AM05 predicts that Co5Cu3 [P-6m2, hexagonal] (+1.2% equibiaxial strain in (0001)) has a net magnetic moment of 1.03 μB/atom.